DFT results

C8H20Br4N2Pb in #14 / r2SCAN+rVV10 shifted to the HSE06 gap / photon energy hν at the 1 per micron onset of direct absorption: 3.31 eV / calculated blueshift of the absorption onset from the bandgap: 0.00 eV / photon energy hν at the 10 per micron onset of direct absorption: 4.09 eV / α at 589 nm (direct transitions only): 0.00 per μm / ideal solar cell efficiency η (thickness L = 0.5 μm, direct absorption): 2.1 %
CrMo5 in #65 / r2SCAN / largest spin magnetic moment in an atom-centered sphere: 1.40 μB
F22RaRu2Xe5 in #69 / r2SCAN / volume: 19.5 A^3/atom
As4K6Ta in #186 / r2SCAN+rVV10 / calculated bandgap energy: 0.00 eV
Cl5FRb2Ru in #107 / r2SCAN+rVV10 shifted to the HSE06 gap / n⊥c (λ = 589 nm): 1.92 / index of refraction along c at a wavelength of 589 nm: 1.91
B2C2Mg in #64 / r2SCAN + SOC / Eg (r2SCAN+SOC): 1.30 eV
PbSe3 in #62 / r2SCAN+rVV10 / calculated bandgap energy: 0.00 eV
Rb4HI2Cl in P2/m / r2SCAN+rVV10 / density of states effective mass for electrons: 1.0 m₀ / effective density of states at the conduction band edge at 300 K: 2.5e+19 cm^-3 / energy separation to the next conduction band: 0.50 eV / effective mass (holes): 11 m₀ / mdh*: 9.3 m₀ / VB effective density of states at 300 K: 7.1e+20 cm^-3
CsLi6IrO6 in R-3m / r2SCAN / absolute local spin moment on Ir including SOC: 0.78 μB / absolute local spin moment on O including SOC: 0.09 μB
AlF6LiRb2 in #166 / HSE06 / calculated direct band gap: 9.80 eV / calculated fundamental gap including spin–orbit effects: 9.80 eV
Br6Cs2Li2Sn in #12 / r2SCAN+rVV10 / shortest Li–Br bond length: 2.39 Å / shortest Sn–Br bond length: 2.95 Å / shortest Cs–Br bond length: 3.62 Å
Cl2CuH6N2 in #63 / r2SCAN+U+rVV10 / average spin moment ms per Cu site including the moments it induces: 1 μB
BaCo4P4Y in #123 / r2SCAN / shortest Co–P bond length: 2.20 Å / shortest Y–P bond length: 2.98 Å / shortest Ba–P bond length: 3.34 Å
Mo2RuV3 in #123 / r2SCAN / V 3d projected DOS at the Fermi level (states/eV per V atom): 0.56 / Mo 4d projected DOS at the Fermi level (states/eV per Mo atom): 0.62 / Ru 4d projected DOS at the Fermi level (states/eV per Ru atom): 0.46
SrV(AsO4)2 in C2/m / r2SCAN+U / avg. Bader vol. (Sr): 17.8 Å^3 / avg. Bader vol. (V): 6.8 Å^3 / avg. Bader vol. (As): 7.8 Å^3 / avg. Bader vol. (O): 15.2 Å^3
CsNa2Be6(BO3)5 in C2 / r2SCAN / shear modulus of elasticity: 41.8 GPa / Young modulus: 111 GPa / ν: 0.33 / crystallographic density Dx: 2.70 g/cc / bulk modulus (K): 107 GPa / universal anisotropy: 7.3
O6RhScSr2 in #225 / r2SCAN / Curie point: 203 K / magnetic transition temperature from mean-field theory (MFT): 295 K / ΘCW: 295 K / width of the magnon spectrum: 136 meV
Co2SiZr2 in #15 / r2SCAN / avg. Bader vol. (Zr): 14.2 Å^3 / avg. Bader vol. (Co): 15.7 Å^3 / avg. Bader vol. (Si): 16.5 Å^3
Ir2SiZn in #225 / r2SCAN / Ir 5d projected DOS at the Fermi level (states/eV per Ir atom): 0.42 / Zn 3d projected DOS at the Fermi level (states/eV per Zn atom): 0.005 / Si 3p projected DOS at the Fermi level (states/eV per Si atom): 0.15
Ga2InTe4 in #121 / r2SCAN+rVV10 / interband contribution to ε2 at 0.5 eV: 3.8 / interband contribution to ε2 at 0.75 eV: 5.6 / interband contribution to ε2 at 1 eV: 3.1 / interband contribution to ε2 at 1.25 eV: 5.1 / interband contribution to ε2 at 1.5 eV: 1.8 / interband contribution to ε2 at 2 eV: 2.1
Ca2O6PtRu in #12 / r2SCAN / shortest Ru–O bond length: 1.98 Å / shortest Pt–O bond length: 2.02 Å / shortest Ca–O bond length: 2.26 Å
BaCoRhAs2 in I-4m2 / r2SCAN / magnetization M: 0.00 μ_B/atom
AgMnZn2 in #123 / r2SCAN / optical dielectric constant (real part, 633 nm): -10 / imaginary permittivity ε″ at 633 nm: 11
GaO13Pb4Sb3 in #160 / r2SCAN shifted to the HSE06 gap / n⊥c (λ = 589 nm): 2.30 / index of refraction along c at a wavelength of 589 nm: 2.32